When melt-quenched amorphous Ta<sub>2</sub>O<sub>5</sub>–HfO<sub>2</sub>–ZrO<sub>2</sub>–Nb<sub>2</sub>O<sub>5</sub> (40.1 mol% Ta<sub>2</sub>O<sub>5</sub>, 39.4 mol% HfO<sub>2</sub>, 14.6 mol% ZrO<sub>2</sub>, 5.8 mol% Nb<sub>2</sub>O<sub>5</sub>) is calculated with r2SCAN+rVV10 (remark: a learned potential made the glass; this method failed its lab check; its conductivities tend to be low), the Allen-Feldman thermal conductivity (100 K) is 0.365 W/(m K), the Allen-Feldman thermal conductivity (150 K) is 0.494 W/(m K), the Allen-Feldman thermal conductivity (200 K) is 0.590 W/(m K), the Allen-Feldman thermal conductivity (250 K) is 0.661 W/(m K), the Allen-Feldman thermal conductivity (400 K) is 0.784 W/(m K) and the Allen-Feldman thermal conductivity (500 K) is 0.824 W/(m K).

We ran r2SCAN+rVV10 on melt-quenched amorphous Al<sub>2</sub>O<sub>3</sub>–HfO<sub>2</sub> (51.5 mol% Al<sub>2</sub>O<sub>3</sub>, 48.5 mol% HfO<sub>2</sub>) (remark: a learned potential made the glass) and found that its harmonic heat capacity (100 K) is 0.148 J/(g K), its harmonic heat capacity (150 K) is 0.243 J/(g K), its harmonic heat capacity (200 K) is 0.326 J/(g K), its harmonic heat capacity (250 K) is 0.393 J/(g K), its harmonic heat capacity (300 K) is 0.445 J/(g K) and its harmonic heat capacity (400 K) is 0.514 J/(g K).

When amorphous Y38Zn36Si26 oxide is calculated with r2SCAN+rVV10 (remark: a learned potential made the glass), the mean Born charge (O) is -2.04 e, the mean Born charge (Si) is 3.16 e, the mean Born charge (Y) is 3.70 e and the mean Born charge (Zn) is 2.01 e.

When melt-quenched amorphous SiO<sub>2</sub>–Al<sub>2</sub>O<sub>3</sub> (81.7 mol% SiO<sub>2</sub>, 18.3 mol% Al<sub>2</sub>O<sub>3</sub>) is calculated with DFT (r2SCAN) (remark: a learned potential made the glass), the formation energy is -2.948 eV/atom.

We ran r2SCAN with HSE06's shift on melt-quenched amorphous Hf<sub>0.61</sub>Al<sub>0.22</sub>Si<sub>0.17</sub>O<sub>0.98</sub>N<sub>0.6</sub> (remark: a learned potential made the glass) and found that its calculated Tauc gap is 3.798 eV and its refractive index at 633 nm is 2.178.

We ran r2SCAN+rVV10 on melt-quenched amorphous Si<sub>0.88</sub>Al<sub>0.12</sub>O<sub>0.5</sub>N<sub>0.96</sub> (remark: a learned potential made the glass) and found that its harmonic heat capacity (500 K) is 0.963 J/(g K) and its harmonic heat capacity (600 K) is 1.03 J/(g K).

We ran r2SCAN+rVV10 on melt-quenched amorphous SiO<sub>2</sub>–Li<sub>2</sub>O (88.3 mol% SiO<sub>2</sub>, 11.7 mol% Li<sub>2</sub>O) (remark: a learned potential made the glass) and found that its harmonic heat capacity (500 K) is 1.05 J/(g K) and its harmonic heat capacity (600 K) is 1.12 J/(g K).

When melt-quenched amorphous Si<sub>36</sub>N<sub>35</sub>C<sub>29</sub> (2.756 g/cc) is calculated with r2SCAN+rVV10 (remark: a learned potential made the glass), the electronic dielectric constant is 5.43 and the static dielectric constant is 9.40.

When a Co interstitial defect in melt-quenched amorphous O<sub>60</sub>Al<sub>40</sub> is calculated with hybrid DFT (HSE06) (remark: this method failed its lab check; a learned potential made the glass; often metastable), the standard deviation over sites of the transition level above valence band (+3/+2) is 0.31 eV.

We ran r2SCAN+rVV10 on melt-quenched amorphous Ge<sub>38</sub>Sb<sub>26</sub>Se<sub>36</sub> (at.%) (remark: a learned potential made the glass) and found that its density is 5.18 g/cm³.

When amorphous Zn42Sn31Zr22In5 oxide is calculated with r2SCAN+rVV10 (remark: a learned potential made the glass), the harmonic heat capacity (500 K) is 0.501 J/(g K) and the harmonic heat capacity (600 K) is 0.516 J/(g K).

When melt-quenched amorphous ZnO–Ga<sub>2</sub>O<sub>3</sub>–SnO<sub>2</sub> (76.2 mol% ZnO, 10.5 mol% Ga<sub>2</sub>O<sub>3</sub>, 13.3 mol% SnO<sub>2</sub>) is calculated with r2SCAN+rVV10 (remark: a learned potential made the glass; this method failed its lab check; its conductivities tend to be low), the Allen-Feldman thermal conductivity (600 K) is 0.882 W/(m K).